Calculated properties

NaVF4 [P21/c], Cl substituting for F (site 3 of 4), 1 in 32
functional: SOGGA
remark: doubtful: it includes the strain energy of another functional's geometry
substitutional energy: 2.51 eV

La2Rh4GaSn3 [C222, orthorhombic], Bi replacing Sn (Bi_{Sn}) (4-fold site), 1/9 substitution
functional: MACE-MPA-0 (machine-learned potential)
substitutional energy: 0.60 eV

TiSn2TaSe8 [C2/m, monoclinic], neutral Sn-on-Se antisite (Sn_{Se}) (site 3 of 4), 24-atom supercell, referenced to the pure elements
functional: optB88-vdW
remark: doubtful: it includes the strain energy of another functional's geometry
defect formation energy: 0.88 eV

YAu3 [Pmmn, orthorhombic], Zn replacing Au (Zn_{Au}) (site 1 of 2), 1/24 substitution
functional: r²SCAN
density of states N(E) averaged over approximately EF ± 0.4 eV: 0.338 states/eV per atom

ordered Ga1.5Al1.5N2P [P-4m2, tetragonal], C replacing P (C_{P}), 1/8 substitution
functional: r²SCAN
substitutional energy: 0.64 eV

MgPt2Al [I4/mmm, tetragonal]
functional: PBEsol
density of states N(E) averaged over approximately EF ± 0.4 eV: 0.283 states/eV per atom

Pb3ZnSTe3 [Amm2, orthorhombic]
functional: r²SCAN
average electron effective mass: 0.24 m_0

Bi3PS3(0 1 0) surface [P2_1/m, monoclinic], 10.2 Å thick
functional: LDA
electron affinity χ: 4.61 eV

Sc2In2Al3N7 [R-3m, rhombohedral]
functional: PET-OMAD-S (machine-learned potential)
bulk modulus: 218 GPa

Ca2MnO3 [Immm, orthorhombic]
functional: PBEsol
Debye temperature from elastic constants: 564.6 K

NaCl-type SnTe, Pt replacing Sn (Pt_{Sn}), 1/16 substitution
functional: LDA
calculated HOMO-LUMO energy gap ΔEHL: 0.000 eV

V2Mo3Cr4(10-10) surface [P-3m1, trigonal], 10.9 Å thick
functional: PBEsol
vacuum work function: 4.11 eV

ordered GaP0.75As0.125Sb0.125 [Amm2, orthorhombic], neutral Ga vacancy (V_{Ga}) (next to 1 As, 2 P and 1 Sb), 32-site supercell
functional: r²SCAN
average outward movement of the atoms coordinating the defect site: -0.316 Å
largest displacement of a host atom: 0.783 Å

Hf2ZrNi4Ge2Si2 [Imm2]
functional: PBEsol
calculated energy gap: 0.00 eV

Po2Bi2Se [R-3m]
functional: HSE06+D3(BJ)
calculated width of the largest electronic gap close to EF: 0.346 eV
calculated HOMO-LUMO energy gap ΔEHL: 0.346 eV

NiCu2Al2 [Cm, monoclinic]
functional: PBEsol
bulk modulus: 151 GPa

Ti2WCu [P4/mmm, tetragonal], neutral W vacancy (V_{W}), 32-site supercell
functional: rev-vdW-DF2
density of states N(E) averaged over approximately EF ± 0.4 eV: 1.051 states/eV per atom

NaCl-type MgSe, Na replacing Mg (Na_{Mg}), 1/27 substitution
functional: r²SCAN
length of lattice vector a: 5.483 Å
mean distance between the dopant and its 6 nearest neighbours: 2.844 Å
change in cell volume per atom: 0.536 %

TaSn3S2Se6 [P3m1, trigonal], neutral S-on-Se antisite (S_{Se}) (site 5 of 6), 36-site supercell
functional: r²SCAN
density of states N(E) averaged over approximately EF ± 0.4 eV: 0.207 states/eV per atom

TlCuZrSe3 [Cmcm, orthorhombic], neutral Se vacancy (V_{Se}) (4-fold site), 36-atom supercell, referenced to the pure elements
functional: HSE06
remark: doubtful: it includes the strain energy of another functional's geometry
defect formation energy: 2.84 eV

MgScRhPd(1 1 0) surface [F-43m, cubic], 4.5 Å thick
functional: vdW-DF3-opt1
vacuum work function: 4.08 eV

Ba2Pd3Ga4Sn [C222, orthorhombic], neutral Ga vacancy (V_{Ga}) (site 1 of 3), 30-site supercell
functional: vdW-DF2
density of states N(E) averaged over approximately EF ± 0.4 eV: 0.518 states/eV per atom

RbMgSb(1 0 0) surface [P4/nmm, tetragonal], 21.8 Å thick
functional: r²SCAN+D3(BJ)
remark: doubtful: it includes the strain energy of another functional's geometry
surface formation energy: 0.54 J/m^2

CaPdAgZn [R3m, rhombohedral]
functional: PBEsol
cell volume per atom: 20.2 Å^3/atom